Calculated properties

wurtzite BeO (P63mc), vacancy of O, net spin 1 μB at charge -3 and 0 μB at charge -4, in a metastable form at charge -3 / r²SCAN (remark: one charge is never the lowest (negative U); the same atoms are lower as another defect; an unsure charge correction; this method missed its lab check) / ε(-3/-4) − Ev: 8.00 eV / Ec − ε(-3/-4): 0.55 eV